Calculated properties

optB88-vdW//r2SCAN+rVV10 gives the reaction O-H* + Ru(dmpd)2 → O-Ru(dmpd)* + Hdmpd (Ru(dmpd)2 = bis(2,4-dimethylpentadienyl)ruthenium) at a full inhibitor layer of bis(dimethylamino)dimethylsilane (bound by SiMe2(NMe2)2 + H* → SiC4H12N* + C2H7N; 2.1 per nm²), less one molecule per cell, on amorphous SiO2 with 4.1 OH per nm² (1.45 nm² cell) (remark: not checked against measurements; one patch of a glass that a learned potential made; the reference layer relaxed to a lower form; the slab has a lower form) a transition-state energy (relative to the separated reactants) of 0.21 eV, an activation barrier (from the adsorbed state) of 1.29 eV, a shift of the transition-state energy by the inhibitor (inhibited less uninhibited surface, each at its best site) of 0.48 eV, a reaction energy (from the separated reactants to the adsorbed products) of -0.81 eV and a reaction energy (from the separated reactants to the separated products) of 0.78 eV. rev-vdW-DF2//r2SCAN+rVV10 predicts that the reaction MoCl5 → MoCl5* (between the inhibitors) at a full inhibitor layer of 1-hexyne (bound by BuCCH → C6H9* + ½ H2; 5.9 per nm²), less one molecule per cell, on bare Mo(110) slab (1.54 nm² supercell) (remark: not checked against measurements; the top may be a constrained point on the way into the layer) has a transition-state energy (relative to the separated reactants) of -0.26 eV. rev-vdW-DF2//r2SCAN+rVV10 predicts that the reaction O-H* + HfCl4 → O-HfCl3* + HCl at a full inhibitor layer of trimethoxy(phenyl)silane (bound by SiPh(OMe)3 + H* → SiC8H11O2* + CH4O; 2.5 per nm²), less one molecule per cell, on amorphous HfO₂ with 6.7 OH per 100 Å² of surface (1.19 nm² supercell) (remark: not checked against measurements; one patch of a glass that a learned potential made; the reference layer relaxed to a lower form) has a transition-state energy (relative to the separated reactants) of -0.48 eV, an activation barrier (from the adsorbed state) of 1.63 eV, a shift of the transition-state energy by the inhibitor (inhibited less uninhibited surface, each at its best site) of 0.84 eV, a reaction energy (from the separated reactants to the adsorbed products) of -1.45 eV and a reaction energy (from the separated reactants to the separated products) of -1.05 eV. rev-vdW-DF2//r2SCAN+rVV10 gives the reaction [O]* + MoCl5 → Cl* + [O]MoCl4 at a full inhibitor layer of butanoic acid (bound by nPrCOOH → C4H7O* + O* + ½ H2; 4.0 per nm²) on bare W(110) slab (1.48 nm² supercell) (remark: not checked against measurements; an unconfirmed saddle) a transition-state energy (relative to the separated reactants) of -1.01 eV and an activation barrier (from the adsorbed state) of 0.11 eV. HSE06-D3(BJ)//r2SCAN+rVV10 predicts that the reaction O-[C3H9Si]* + Mo(NMe2)4 → O-Mo(NMe2)3* + [C3H9Si]NMe2 (Mo(NMe2)4 = tetrakis(dimethylamido)molybdenum) at a full inhibitor layer of (dimethylamino)trimethylsilane (bound by SiMe3(NMe2) + H* → SiC3H9* + C2H7N; 2.7 per nm²) on amorphous Al₂O₃ with 7.2 OH per 100 Å² of surface (1.11 nm² supercell) (remark: not checked against measurements; one patch of a glass that a learned potential made; the slab has a lower form) has a transition-state energy (relative to the separated reactants) of 1.76 eV, an activation barrier (from the adsorbed state) of 2.52 eV, a reaction energy (from the separated reactants to the adsorbed products) of 1.46 eV and a reaction energy (from the separated reactants to the separated products) of 0.36 eV. HSE06-D3(BJ)//r2SCAN+rVV10 gives the reaction [C2H3O2]* + MoCl5 → Cl* + [C2H3O2]MoCl4* at a full inhibitor layer of acetic acid (bound by AcOH + OH* → C2H3O2* + H2O; 4.5 per nm²) on hydroxylated monoclinic ZrO2(-111), with 4.5 bridging OH per nm² (1.33 nm² cell) (remark: not checked against measurements; an unconfirmed saddle; other bonds change too) a transition-state energy (relative to the separated reactants) of -0.21 eV and an activation barrier (from the adsorbed state) of 0.67 eV. r2SCAN on r2SCAN+rVV10 geometries gives the reaction C=C + HF → C(F)-CH of one molecule with one C=C bond in a-C:H with 36 at.% H (modeled as C₉₆H₅₄) (at one 1.34 Å bond picked for a low transition state, with the attacked C bonded to 3 C, and the double bond's other C to 1 H and 2 C at angles of 116° and 128° to the bond) (remark: barely checked against measurements; the glass is a bond-switching model; probably about 0.2 eV too low, to judge by coupled cluster on molecules) a transition-state energy (relative to the free gas and the empty glass) of 0.68 eV and an activation barrier (from the molecule's lowest state beside the bond) of 0.94 eV. RPBE//r2SCAN+rVV10 predicts that the reaction C3H8(g) → CH(CH3)2* + H* (dissociative adsorption) at two neighbouring top atoms (bare Si and bare Si) on otherwise H-passivated 4H-SiC(0001) (0.98 nm² surface cell) (remark: r2SCAN+rVV10 missed its lab check on barriers; a higher saddle may lie on the way; a spin crossing wasn't calculated; its electronic state is in doubt) has a transition-state energy (relative to the separated reactants) of 1.39 eV. rev-vdW-DF2//r2SCAN+rVV10 predicts that the reaction [C4H6O2]H* + RuO4 → [C4H6O2]ORuO2(OH)* at a full inhibitor layer of butanoic acid (bound by nPrCOOH + NH2* → C4H7O2* + NH3; 4.3 per nm²) on amorphous Si₃N₄ with surface densities of 4.3 NH₂ and 4.3 NH per nm² (1.16 nm² supercell) (remark: not checked against measurements; its edge-sharing tetrahedra may be unusually reactive; one patch of a glass that a learned potential made; the slab has a lower form) has a transition-state energy (relative to the separated reactants) of 0.70 eV, an activation barrier (from the adsorbed state) of 1.15 eV and a reaction energy (from the separated reactants to the adsorbed products) of -0.98 eV. r2SCAN+rVV10 predicts that the reaction Si-H + NH3 → Si-NH2 + H2 of one molecule with one Si-H bond in hydrogenated amorphous silicon-carbon alloy (a-SiC:H) with 42 at.% H (model composition Si₄₀C₄₄H₆₀) (lowest identified by screening such bonds) (remark: barely checked against measurements; the glass is a bond-switching model; probably about 0.2 eV too low, to judge by coupled cluster on molecules) has a transition-state energy (relative to the free gas and the empty glass) of 1.03 eV. RPBE//r2SCAN+rVV10 gives the reaction C6H15O3Si* + H2 → Si(nPr)(OMe)3 + H* at a full inhibitor layer of trimethoxy(propyl)silane (bound by Si(nPr)(OMe)3 → SiC6H15O3* + ½ H2; 1.9 per nm²) on bare Ru(0001) slab (1.57 nm² supercell) (remark: r2SCAN+rVV10 missed its lab check on layers' densities and losses; a barrierless path may exist; a higher saddle may lie on the way; the reference surface relaxed to a lower form) a transition-state energy (relative to the separated reactants) of 0.02 eV and a largest barrier from a minimum on the path itself of 0.53 eV. r2SCAN+rVV10 gives the reaction O-[C3H9Si]* + HfCl4 → O-HfCl3* + [C3H9Si]Cl at a full inhibitor layer of (dimethylamino)trimethylsilane (bound by SiMe3(NMe2) + H* → SiC3H9* + C2H7N; 3.4 per nm²) on amorphous TiO₂ with 4.1 OH per 100 Å² of surface (1.46 nm² supercell) (remark: not checked against measurements; one patch of a glass that a learned potential made; the top may be a constrained point on the way into the layer) a transition-state energy (relative to the separated reactants) of -0.02 eV. optB88-vdW//r2SCAN+rVV10 predicts that the reaction [C5H4N]* + Ru(dmbd)(CO)3 → [C5H4N]Ru(dmbd)(CO)2* + CO (Ru(dmbd)(CO)3 = tricarbonyl(2,3-dimethylbutadiene)ruthenium) at a full inhibitor layer of pyridine (bound by pyridine → C5H4N* + ½ H2; 4.5 per nm²) on bare TiN(100) surface (1.78 nm² supercell) (remark: not checked against measurements; a structure isn't fully relaxed; from a constrained structure, not a true saddle) has a transition-state energy (relative to the separated reactants) of 5.61 eV. r2SCAN on r2SCAN+rVV10 geometries predicts that the reaction Si-C + H2 → Si-H + H-C of one molecule with one Si-C bond in amorphous SiBCN with 8% H (modelled as Si28B24N54C8H10) (lowest found in a search over such bonds) (remark: barely checked against measurements; the glass is a bond-switching model; this glass's gap and easiest reactions may be those of defects; probably about 0.2 eV too low, to judge by coupled cluster on molecules; the attacked bond doesn't fully break) has a transition-state energy (relative to the free gas and the empty glass) of 0.91 eV. r2SCAN+rVV10 predicts that the reaction [C2F3O2]* + HfCl4 → Cl* + [C2F3O2]HfCl3* at a full inhibitor layer of CF3COOH (bound by CF3COOH → C2O2F3* + ½ H2; 6.1 per nm²) on bare Cu(111) slab (1.48 nm² supercell) (remark: not checked against measurements; the top may be a constrained point on the way into the layer) has a transition-state energy (relative to the separated reactants) of 1.17 eV. HSE06-D3(BJ)//r2SCAN+rVV10 gives the reaction O-[C6H11]* + HfCl4 → O-HfCl3* + [C6H11]Cl at a full inhibitor layer of 3-hexyne (bound by hexyne + H* → C6H11*; 2.8 per nm²), less one molecule per cell, on OH-covered Cu₂O(100) (5.6 bridging OH per nm²), a model for native Cu oxide (1.43 nm² supercell) (remark: not checked against measurements; a higher saddle may lie on the way; a surface atom is drawn up, over an unknown barrier; an unconfirmed saddle; other bonds change too) a transition-state energy (relative to the separated reactants) of 2.55 eV and an activation barrier (from the adsorbed state) of 3.75 eV.